DFT-r2SCAN run on Pd8Ga (I4/mmm) finished: gallium electric field gradient (Vzz) = 0.11 ×10²¹ V/m², asymmetry parameter of the electric field gradient at Ga = 0.00, absolute value of the nuclear quadrupole coupling constant of gallium = 0.440 MHz, frequency of the uppermost Ga NQR line = 0.220 MHz
DFT-r2SCAN run on Ca2LaSiN (P4/mmm, tetragonal) finished: calcium electric field gradient (Vzz) = -8.57 ×10²¹ V/m², asymmetry parameter of the electric field gradient at Ca = 0.01, absolute value of the nuclear quadrupole coupling constant of calcium = 8.45 MHz, frequency of the uppermost Ca NQR line = 1.81 MHz, lanthanum electric field gradient (Vzz) = -27.8 ×10²¹ V/m², asymmetry parameter of the electric field gradient at La = 0.00
DFT-r2SCAN run on BaSrGa2Ge2 (P63/mmc, hexagonal) finished: germanium electric field gradient (Vzz) = -3.68 ×10²¹ V/m², asymmetry parameter of the electric field gradient at Ge = 0.00, absolute value of the nuclear quadrupole coupling constant of germanium = 17.4 MHz, frequency of the uppermost Ge NQR line = 2.91 MHz
DFT-r2SCAN run on AlTiTaO6 (P-31c) finished: oxygen electric field gradient (Vzz) = -3.49 ×10²¹ V/m², asymmetry parameter of the electric field gradient at O = 0.79, absolute value of the nuclear quadrupole coupling constant of oxygen = 2.16 MHz, frequency of the uppermost O NQR line = 0.592 MHz
DFT-r2SCAN run on BaAgAl2Sn (I4mm, tetragonal) finished: barium electric field gradient (Vzz) = 4.25 ×10²¹ V/m², asymmetry parameter of the electric field gradient at Ba = 0.00, absolute value of the nuclear quadrupole coupling constant of barium = 24.3 MHz, frequency of the uppermost Ba NQR line = 12.1 MHz, silver electric field gradient (Vzz) = 0.10 ×10²¹ V/m², asymmetry parameter of the electric field gradient at Ag = 0.00
DFT-r2SCAN run on Rb2Sn2Ge2O7 (P-3m1) finished: rubidium electric field gradient (Vzz) = 1.67 ×10²¹ V/m², asymmetry parameter of the electric field gradient at Rb = 0.00, absolute value of the nuclear quadrupole coupling constant of rubidium = 5.40 MHz, frequency of the uppermost Rb NQR line = 2.70 MHz, tin electric field gradient (Vzz) = -24.5 ×10²¹ V/m², asymmetry parameter of the electric field gradient at Sn = 0.00
DFT-r2SCAN run on V2Fe3Si (P63/mmc) finished: silicon electric field gradient (Vzz) = -3.55 ×10²¹ V/m², asymmetry parameter of the electric field gradient at Si = 0.00
DFT-r2SCAN run on GdAg2Zn3 (P6/mmm) finished: gadolinium electric field gradient (Vzz) = 7.71 ×10²¹ V/m², asymmetry parameter of the electric field gradient at Gd = 0.00, absolute value of the nuclear quadrupole coupling constant of gadolinium = 237 MHz, frequency of the uppermost Gd NQR line = 118 MHz, silver electric field gradient (Vzz) = -6.12 ×10²¹ V/m², asymmetry parameter of the electric field gradient at Ag = 0.00
DFT-r2SCAN run on WCo3 (I4/mmm) finished: tungsten electric field gradient (Vzz) = 0.21 ×10²¹ V/m², asymmetry parameter of the electric field gradient at W = 0.00
DFT-r2SCAN run on YZrGa (I4/mmm) finished: yttrium electric field gradient (Vzz) = -2.05 ×10²¹ V/m², asymmetry parameter of the electric field gradient at Y = 0.00, zirconium electric field gradient (Vzz) = 9.50 ×10²¹ V/m², asymmetry parameter of the electric field gradient at Zr = 0.67, absolute value of the nuclear quadrupole coupling constant of zirconium = 40.4 MHz, frequency of the uppermost Zr NQR line = 11.3 MHz
DFT-r2SCAN run on ScMnSi (P-62m) finished: scandium electric field gradient (Vzz) = -0.80 ×10²¹ V/m², asymmetry parameter of the electric field gradient at Sc = 0.45, absolute value of the nuclear quadrupole coupling constant of scandium = 4.23 MHz, frequency of the uppermost Sc NQR line = 0.888 MHz, manganese electric field gradient (Vzz) = 2.35 ×10²¹ V/m², asymmetry parameter of the electric field gradient at Mn = 0.78
DFT-r2SCAN run on Ca6Zn5Ge (Cmmm, orthorhombic) finished: germanium electric field gradient (Vzz) = -2.53 ×10²¹ V/m², asymmetry parameter of the electric field gradient at Ge = 0.33, absolute value of the nuclear quadrupole coupling constant of germanium = 12.0 MHz, frequency of the uppermost Ge NQR line = 1.98 MHz
r2SCAN+rVV10 run on Ba3Sc2Bi4 (C2/m, monoclinic) finished: scandium electric field gradient (Vzz) = -2.50 ×10²¹ V/m², asymmetry parameter of the electric field gradient at Sc = 0.21, absolute value of the nuclear quadrupole coupling constant of scandium = 13.3 MHz, frequency of the uppermost Sc NQR line = 2.84 MHz
DFT-r2SCAN run on LaRhGa4 (Pmma, orthorhombic) finished: lanthanum electric field gradient (Vzz) = 4.71 ×10²¹ V/m², asymmetry parameter of the electric field gradient at La = 0.89, absolute value of the nuclear quadrupole coupling constant of lanthanum = 23.4 MHz, frequency of the uppermost La NQR line = 4.60 MHz, rhodium electric field gradient (Vzz) = -2.71 ×10²¹ V/m², asymmetry parameter of the electric field gradient at Rh = 0.23
r2SCAN+rVV10 run on AgCuZnSiTe4 (I-4) finished: zinc electric field gradient (Vzz) = 1.99 ×10²¹ V/m², asymmetry parameter of the electric field gradient at Zn = 0.00, absolute value of the nuclear quadrupole coupling constant of zinc = 5.88 MHz, frequency of the uppermost Zn NQR line = 1.76 MHz, silicon electric field gradient (Vzz) = 0.26 ×10²¹ V/m², asymmetry parameter of the electric field gradient at Si = 0.00
DFT-r2SCAN run on Zr4CuAu (P4/mmm, tetragonal) finished: copper electric field gradient (Vzz) = -3.69 ×10²¹ V/m², asymmetry parameter of the electric field gradient at Cu = 0.00, absolute value of the nuclear quadrupole coupling constant of copper = 19.6 MHz, frequency of the uppermost Cu NQR line = 9.81 MHz